DFT results

1. Mg3Zn3TeS2Se3 in P31m: GGA-PBE K$_0$ 51 GPa
2. zinc-blende CdS in #216: PW91 K$_0$ 56 GPa [expt.: CdS (hexagonal, P63mc): bulk modulus = 59 GPa (293 K, polycrystal average from single-crystal data)]
3. Ge$_3$C in #115: PET-OMAD-S (machine-learned potential) K$_0$ 103 GPa
4. NbBi in #109: PET-MAD-S 1.6 (machine-learned potential) K$_0$ 121 GPa